Task: estimate the CCSD(T)//ωB97X-D3(BJ) result for the gas-phase insertion reaction of SiHCl with GeCl4 giving GeCl3SiHCl2.
Answer: H(products) − H(reactants) at 298 K -233.5 kJ/mol

Q: What does r2SCAN with HSE06 band edges give for cobalt at an interstitial site in tetragonal PTO (space group P4mm) (in the growth that favours it most, with chemical potentials relative to the elements of 0 eV for Co) (remark: a lower state may be missing; not checked against measurements)?
A: The defect formation energy of the 0 charge state for EF at the valence band edge is 2.36 eV and the defect formation energy of the -1 charge state for EF at the valence band edge is 5.82 eV.

Q: What does RPBE//r2SCAN+rVV10 give for the etch step (*Si)SiF3 + *Ge-F → *Si-*Ge + SiF4(g), where the two that stay were already bonded before the step (SiF4 leaving, with a neighbour's F; once the site has reacted with 2 F2) on fluorine-passivated Si0.5Ge0.5(100)-2×1 surface with a single F bonded to every dimer atom (at the Si that starts bonded to F at 1.56, F at 1.58, F at 1.60 and Si at 2.33 Å, whose 2.33 Å bond breaks, 1.22 nm² cell) (remark: r2SCAN+rVV10 missed its lab check on barriers; may include the relief of strain in an etched pit; one random arrangement of the alloy)?
A: The backward barrier from the surface-bound products is 1.21 eV.

Q: What does rev-vdW-DF2 give for the reaction IrCp(CO)2* → Ir(CO)2* + (Cp)* on Ir(111) precovered with 1.9 (Cp) per nm² (1.61 nm² cell) (remark: the layer has a lower arrangement that the search missed)?
A: The breaking Ir-C bond distance at the TS is 2.56 angstrom, the rigid-slab imaginary frequency at the first-order saddle point, given as a positive number is 238 cm^-1, the net QTAIM charge on the adsorbate in the transition state is -0.34 e and the change in forward activation energy on including zero-point energy is -0.04 eV.

Task: estimate the RPBE//r2SCAN+rVV10 result for the reaction H2(g) → H* + H* (dissociative adsorption) at the two atoms of one dimer (bare As and bare As) on clean AlAs(001)-c(4×4)β (the dimer is the middle one of its block, 1.28 nm² cell) (remark: not checked against measurements).
Answer: adsorption energy before reaction (negative if bound) 0.03 eV

Q: What does DD-r2SCAN give for aluminum on a lattice site neighboring sulfur on a lattice site in alpha-germanium (in its lowest form at each charge)?
A: The ε(1+/0) − Ev is 0.36 eV, the pressure dependence of the (+1/0) level above EV, d(ET − EV)/dP is 16 meV/GPa and the rate of change with pressure of EC − ET for the (+1/0) level is 32 meV/GPa.

Task: estimate the harmonic transition-state theory on rev-vdW-DF2 result for the reaction ScCp2Cl* → Sc(cyclo[CCHCHCHCH])CpCl* + H* on Al/Sc-terminated Al3Sc(111) precovered with 10.3 H per nm² (2.03 nm² cell) (remark: this method missed its lab check on clean surfaces' barriers; any barrier to entering the layer is left out; may be too fast, as any rise to the separated fragments isn't counted).
Answer: log10(reaction probability per collision from the gas) at 300 °C, site blocking by the layer ignored -5.3

Q: What does RPBE give for nitrogen at an interstitial site neighboring an aluminum monovacancy in Zr4Al3 (space group P6/mmm) (remark: not checked against measurements)?
A: The E_f − E_f,min for N sites, Zr-rich limit bounded by zero native defect formation energy is 0.45 eV, the E_f − E_f,min for N sites, Al-rich limit bounded by zero native defect formation energy is 2.03 eV and the relative formation energy of N (most stable site = 0) at chemical potentials midway between the two limits is 1.24 eV.

Task: estimate the r²SCAN result for a vacancy of O next to interstitial H in cubic Y2O3 (space group Ia-3) (charge +1) (remark: such values missed their lab check; the H fills the vacancy).
Answer: initial-state O 1s core-level shift ΔEB with respect to the perfect crystal for the atom at 4.6 Å from the defect centre 0.41 eV

Q: What does r2SCAN+rVV10 give for a freestanding (111)-oriented Hf0.5Zr0.5O2 thin film 5 cation layers thick, cut from the ferroelectric orthorhombic Pca2_1 phase (polar axis c, Hf and Zr in alternate planes, with 4 × (O added as a peroxide) on each face per 45 Å² cell) (remark: not checked against measurements)?
A: The layer-resolved ECoN, cation layer 3 from the positive (P+) polar surface is 6.5 and the layer-resolved ECoN, cation layer 4 from the positive (P+) polar surface is 6.3.

Q: What does RPBE-D3//r2SCAN+rVV10 give for Pt(MeCp)Me3 adsorbed on bare β-Si3N4(0001) (coverage 0.67 per nm², reacted: split into PtC9H15 (on N and Si) and H (on N), 3 Pt-C and 1 C-H bonds opened) (remark: not checked against measurements; the surface is metastable, as it has a lower form; other products may be lower)?
A: The reactive adsorption energy relative to the gas-phase molecule (negative = exothermic) is -6.61 eV.

Task: estimate the HSE result for a substitutional sulfur impurity at the oxygen site neighboring a substitutional silicon impurity at the hafnium site in monoclinic hafnia (charge -1, spin 1/2, on the O site with 4 Hf at a mean 2.20 Å, about C1 symmetry, nucleus: S with 1 Si at 2.26 Å and 3 Hf at 2.46 to 2.50 Å, part of the defect, 2.26 Å from the atom with the most spin) (remark: this charge is never the stable one; the isotropic part lacks core polarization).
Answer: smallest-magnitude principal value of the ³³S hyperfine tensor 120 MHz, ³³S principal hyperfine coupling constant of intermediate magnitude 121 MHz and largest-magnitude principal value of the ³³S hyperfine tensor 134 MHz

Task: estimate the DD-PBE0 on HSE06 geometries result for W on Zr's site in monoclinic ZrO2 (space group P21/c) (charge 0, spin 1, about C1 symmetry, nucleus: O with 2 Zr at 2.05 to 2.13 Å and 1 W at 2.06 Å, 2.06 Å from the atom with the most spin).
Answer: isotropic part of the ¹⁷O hyperfine tensor 2.34 MHz, axial component of the ¹⁷O hyperfine tensor, (A∥ − A_iso)/2 -2.70 MHz, ¹⁷O quadrupole coupling constant -2.84 MHz and net unpaired spin inside the atomic Voronoi polyhedron 0.083 electrons

Task: estimate the r²SCAN result for InP (F-43m) with 6.25% of the In atoms replaced by Ca (1.2×10²¹ cm⁻³) (periodic array of neutral dopants, at the undoped r2SCAN+rVV10 lattice, no spin-orbit coupling) (remark: not checked against measurements).
Answer: free-hole density normalized to the dopant density (p/N_dop) 1

Task: estimate the r2SCAN+rVV10 result for the reaction Zn-O + NH3 → Zn-NH2 + H-O of one molecule with one Zn-O bond in a-ZnSnO3 (at one 2.01 Å bond picked for a low transition state, with the attacked Zn bonded to 4 O, and the leaving O to 2 Sn and 1 Zn at angles of 98° and 132° to the bond) (remark: a learned potential made the glass; other bonds change too; rough, as the saddle's unstable mode wasn't resolved; the energy may include a settling of the glass; a higher saddle may lie on the way).
Answer: ZPE(TS) − ZPE(free gas) − ZPE(empty glass) 0.06 eV

Q: What does r2SCAN ΔSCF give for an oxygen divacancy in alpha-quartz germania (space group P3121) (charge +2, atom: Ge with 2 O at 1.80 to 1.83 Å, 1.3 Å from the defect) (remark: such values missed their lab check; an unsure alignment)?
A: The EB(Ge 2p) − EB(Ge 2p, perfect crystal) is 0.06 eV and the Ge 2p initial-state CLS vs. defect-free bulk is -0.06 eV.

Q: What does binary-encounter-Bethe (BEB) theory on G0W0 levels//ωB97X-D3(BJ) give for gaseous TiF3(NH2) (name: amidotrifluorotitanium) (remark: not checked against measurements)?
A: The rate coefficient for ionization by electron impact (Maxwell–Boltzmann distribution, k_BT_e = 2 eV) is 6.9e-17 m³/s, the rate coefficient for ionization by electron impact (Maxwell–Boltzmann distribution, k_BT_e = 3 eV) is 7.9e-16 m³/s, the rate coefficient for ionization by electron impact (Maxwell–Boltzmann distribution, k_BT_e = 5 eV) is 7e-15 m³/s and the rate coefficient for ionization by electron impact (Maxwell–Boltzmann distribution, k_BT_e = 10 eV) is 4.6e-14 m³/s.

Task: estimate the ωB97M-V/SMD//B3LYP-D4 with 12 explicit outer waters plus a DLPNO-CCSD(T) correction found without them result for the aqueous equilibrium [Pd(C2H8N2)(H2O)2]²⁺ + C2H8N2 ⇌ [Pd(C2H8N2)2]²⁺ + 2 H2O (ligand, in any protonation state: ethylenediamine) (remark: the same calculation in ωB97M-V/SMD missed its lab check; the method's mean absolute error on like measurements is 2.3 log units; a structure keeps a stray imaginary mode).
Answer: log stability constant (log₁₀ K) at 25 °C 21.4

Q: What does rev-vdW-DF2 give for the band of the Ga-O stretch of OH bonded to Ga (mixed with the Sn-O stretch of O bonded to Ga, In and Sn; Ga-O stretch of O bonded to Ga, In and Sn; 2 modes per cell) at the reacting site after the step O-SnMe3* + H2O → O-SnMe2(OH)* + CH4 (earlier: SnMe4 binds at O-H and loses Me as CH4) on amorphous InGaZnO4 with 6.9 OH per nm² (1.2 nm² cell) (remark: such values missed their lab check in r2SCAN+rVV10; one small patch, and a learned potential made the glass; the product may have lower forms)?
A: The intensity-weighted average harmonic wavenumber is 629 cm^-1.

Task: estimate the r²SCAN result for an O atom (bonded to 2 In and 2 Zn; 2.43 Å from the defect) at an O vacancy (charge +2; the missing O was bonded to 2 In and 2 Zn; nearest metals In at 2.1 Å, In at 2.2 Å, Zn at 2.4 Å, Zn at 2.7 Å and Zn at 3.3 Å) in amorphous InZnO_x (In/Zn = 1/1) (remark: such values missed their lab check; a learned potential made the glass).
Answer: C_Q(¹⁷O) 2.27 MHz and electric field gradient asymmetry parameter 0.84

Q: What does r2SCAN+rVV10 on rescaled r2SCAN geometries give for P bound to the Mo vacancy in molybdenum mononitride (MoN) (space group Pnma) (remark: not checked against measurements; the small cell strains the interstitial, raising its energy)?
A: The log₁₀ cv for 50% P trapping at 100 °C (cv in vacancies per host atom) is -28.9, the log₁₀ cv for 50% P trapping at 400 °C (cv in vacancies per host atom) is -16.1 and the log₁₀ cv for 50% P trapping at 800 °C (cv in vacancies per host atom) is -10.1.

Q: What does ωB97X-D3(BJ) give for the transition structure for formation of Ir(CH3)2F4 and Al(CH3)2F via gas-phase ligand exchange of Ir(CH3)F5 with Al(CH3)3 (quartet path, step 2 of 2)?
A: The Ir–F separation for the bond that undergoes scission in the reaction is 2.63 angstrom, the MBO of the Ir–F bond that breaks in the reaction is 0.10, the Al–C separation for the bond that undergoes scission in the reaction is 4.15 angstrom, the MBO of the Al–C bond that breaks in the reaction is 0.00, the Ir-C bond distance (bond that forms during the reaction) is 2.92 angstrom and the Mayer bond order of the new Ir–C bond made by the reaction is 0.23.

Task: estimate the r²SCAN result for t-phase Hf0.75Zr0.25O2 (P42/nmc) with 6.25% La (cation-site basis) and 1.56% compensating O vacancies (O-site basis) (stress-free, one quasi-random Hf23Zr7La2O63 cell) (remark: not checked against measurements; the tetragonal cell is distorted, and is tetragonal only on average).
Answer: minimum pseudocubic lattice parameter 5.120 angstrom, intermediate axis length of the pseudocubic unit cell 5.122 angstrom and largest of the three pseudocubic cell lengths 5.216 angstrom

Q: What does r2SCAN+rVV10 give for the etch step (*Si)2(*SiH)SiH + F2(g) → (*Si)(*SiH)SiHF + *SiF (F2 breaking the Si-Si back bond; doped with P; P in place of a subsurface Si, two bonds from the site) on Si(100)(2×1) with two H atoms per dimer (one on each Si) (1.18 nm² cell) (remark: not checked against measurements; a state is metallic, and so sensitive to the k-mesh)?
A: The product energy relative to the separated reactants at the best site found is -6.95 eV.

Q: What does r2SCAN+rVV10//rev-vdW-DF2 give for the reaction Rh(acac)(CO)2(g) + 1/2 CH3OH(g) → Rh(s) + Hacac(g) + 1/2 HCHO(g) + 2 CO(g) (Hacac: acetylacetone (enol), acac: acetylacetonate) (remark: this method missed its lab check, putting depositions too far uphill)?
A: The ΔE_rxn (electronic) is 1.85 eV, the free energy change of the reaction at 200 °C, 1 bar of each gas is 0.28 eV, the free energy change of the reaction at 300 °C, 1 bar of each gas is -0.01 eV and the free energy change of the reaction at 400 °C, 1 bar of each gas is -0.29 eV.

Q: What does HSE06 at r2SCAN's lattice give for a substitutional boron impurity at the gallium site neighboring a nitrogen monovacancy in wurtzite gallium nitride (charge +1, C3v symmetry)?
A: The average distance between the defect B atom and 3 neighboring N atoms is 1.529 angstrom.

Task: estimate the GGA-PBEsol result for the band of the umbrella of CH3 bonded to Pt (the lower in wavenumber of 2 such; 2 modes per cell) at the reacting site after the step Pt(MeCp)Me3 → C9H15Pt* + H* (Pt(MeCp)Me3 dissociates at a C-H bond of the ring's methyl) on Ru(0001) (clean) (1.0 nm² cell) (remark: such values missed their lab check in r2SCAN+rVV10; the product may have lower forms).
Answer: intensity-weighted average harmonic wavenumber 1186 cm^-1

Q: What does binary-encounter-Bethe (BEB) theory on G0W0 levels//ωB97X-D3(BJ) give for gaseous Mo(CO)4(PF3) (name: tetracarbonyl(trifluorophosphine)molybdenum) (remark: not checked against measurements)?
A: The maximum total electron-impact ionization cross section is 23.7 Å² and the electron energy at which the ionization cross section peaks is 92 eV.

Task: estimate the r²SCAN result for PtSi (space group Pnma) (MnP-type structure, axes b < a < c, in tension along [001], other stresses relaxed) (remark: in r2SCAN the structure is unstable, or nearly so, even before it's strained).
Answer: energy relative to the unstrained structure at 1% tensile strain 1.0 meV atom⁻¹, energy relative to the unstrained structure at 2.5% tensile strain 5.9 meV atom⁻¹, energy relative to the unstrained structure at 5% tensile strain 22.7 meV atom⁻¹, energy relative to the unstrained structure at 7.5% tensile strain 48.5 meV atom⁻¹, energy relative to the unstrained structure at 10% tensile strain 80.6 meV atom⁻¹ and energy relative to the unstrained structure at 11.2% tensile strain 98.1 meV atom⁻¹

Q: What does LC-ωPBE-D3(BJ)/SMD//B3LYP-D4 give for H2O2(aq) oxidation of the Si–C bond of the SiC or SiCO cluster model SiF3–CH2SiH3 (3 further explicit waters, etchant at 1 mol/L, multistep oxidation) (remark: this method missed its lab check; the change with temperature is unreliable)?
A: The decadic logarithm of the Eyring–Polanyi rate per bond in s⁻¹ at 80 °C with etchant at 1 mol dm⁻³ is -11.5.

Task: estimate the HSE result for Zn on Si's site in 3C-SiC (space group F-43m) (3C polytype, charge +1, spin 3/2, about Td symmetry) (remark: such values missed their lab check; not corrected for spin contamination; values under 150 MHz may be the supercell's).
Answer: spin-spin dipolar zero-field splitting parameter D 0.00 MHz and magnitude of the spin-spin contribution to the fine-structure parameter E 0.00 MHz

Q: What does transition-state theory on RPBE//r2SCAN+rVV10 give for the reaction AlHMe2 → AlMe2* + H* (dissociative adsorption) on uncovered Al(111) surface (1.10 nm² cell) (remark: r2SCAN+rVV10 missed its lab check on barriers)?
A: The log10 of the surface reaction rate constant in s⁻¹, starting from the adsorbed state, at 100 °C is 6.1, the log10 of the surface reaction rate constant in s⁻¹, starting from the adsorbed state, at 200 °C is 7.7, the log10 of the surface reaction rate constant in s⁻¹, starting from the adsorbed state, at 300 °C is 8.8 and the log10 of the surface reaction rate constant in s⁻¹, starting from the adsorbed state, at 400 °C is 9.6.